Calculated properties

F on O's site next to interstitial H in θ-Al2O3 (C2/m) (charge +1, spin 1/2, on the O site with 3 Al at a mean 1.83 Å, about C1 symmetry, nucleus: O with 3 Al at 1.77 to 1.87 Å, 2.28 Å from the atom with the most spin) was studied in HSE06 hybrid DFT (remark: this charge is never the stable one), where its a_iso(¹⁷O) equals -34.3 MHz, its uniaxial hyperfine constant b of the oxygen-17 nucleus (A∥ = a + 2b) equals -6.17 MHz, its ¹⁷O NQCC equals 3.31 MHz, its EFG asymmetry (Vxx − Vyy)/Vzz equals 0.16, its net unpaired spin inside the atomic Voronoi polyhedron equals 0.035 electrons and its spin-up minus spin-down s occupation in the atom's PAW sphere equals 0.004 electrons.
Ti_Ga substitutional defect at a 30° Shockley partial with As core in GaAs (gallium arsenide) (F-43m) (Burgers vector 1/6⟨112⟩, line along ⟨110⟩, glide plane (111), core structure: glide set, with its core atoms paired along the line, one defect per 16.0 Å of line) was studied in HSE06 on r2SCAN geometries (remark: not checked against measurements), where its lowest-formation-energy charge state in the dislocation core, EF at midgap equals -2 e, its lowest-formation-energy charge state in the bulk crystal, EF at midgap equals 0.00 e, its +1/0 charge-state transition energy in the bulk crystal, away from the dislocation, referenced to the bulk valence band edge equals 0.29 eV and its 0/-1 charge-state transition energy in the bulk crystal, away from the dislocation, referenced to the bulk valence band edge equals 1.17 eV.